Computed values

TiW2 in #139, (110) face, 11.1 Å film by rev-vdW-DF2 -> density of states N(E) averaged over approximately E_F ± 0.2 eV 0.938 states/eV per atom